Calculated properties

compound & method & d(Nb–N) of the new bond in the first product [angstrom] & Nb-N Mayer BO (bond formed, product 1) & q$_{Hirshfeld}$(Nb) in product 1 [e] & length of the newly formed H–F bond in the second product [angstrom] & Mayer bond order between the newly bonded H and F atoms in the second product \\
\hline
the gas-phase protolysis Nb(NH2)3F2 + NH3 → Nb(NH2)4F + HF & ωB97X-D3(BJ) & 1.99 & 1.09 & 0.91 & 0.93 & 0.97 \\